{"formula": "SrAg₂PbS₄", "sg": "I4̄2m, No. 121", "xc": "PBEsol", "formation energy from the elements [eV per atom]": -0.63}
{"formula": "CuAlSnS₄", "sg": "I4̄, No. 82", "xc": "HSE06", "formation energy from the elements [eV per atom]": -0.73}
{"formula": "TiV₆Ga", "sg": "Amm2, No. 38", "xc": "r2SCAN", "formation energy from the elements [eV per atom]": -0.10}
{"formula": "LaPt₂Sn", "sg": "R3̄m, No. 166", "xc": "r2SCAN", "formation energy from the elements [eV per atom]": -0.99}
{"formula": "CuBi₂VO₆", "sg": "C2/m, No. 12", "xc": "optB88-vdW", "remark": "doubtful: it includes the strain energy of another functional's geometry", "formation energy from the elements [eV per atom]": -1.64}
{"formula": "TiRh", "sg": "Cmmm, No. 65", "xc": "LDA", "remark": "doubtful: it includes the strain energy of another functional's geometry", "formation energy from the elements [eV per atom]": -0.78, "observed": "TiRh (phase not stated): formation enthalpy = -143 kJ/mol (calorimetry at 1400 K, high-temperature mixing calorimetry)"}
{"formula": "MgPb₂SSe₂", "sg": "Cmc2₁, No. 36", "xc": "PBEsol", "formation energy from the elements [eV per atom]": -0.76}
{"formula": "InAlPAs", "sg": "R3m, No. 160", "xc": "SevenNet-l3i5 (machine-learned potential)", "formation energy from the elements [eV per atom]": -0.37}